Zn in place of Al at the 180° domain wall on (10-10) in wurtzite AlN, the zigzag inversion boundary IDB*, charge -1, one defect per 185 Å² of wall, wall moving held flat by HSE06 on r2SCAN+rVV10 geometries (remark: not checked against measurements; uncorrected for its images' field, which can attract the wall) => domain-wall step barrier through the defect, easier direction 5.585 eV, Ea for the wall step through the defect, harder direction 5.808 eV, overall energy barrier for the domain wall to pass the defect, easier direction 6.029 eV, maximum cumulative energy rise as the domain wall passes the defect, harder direction 6.049 eV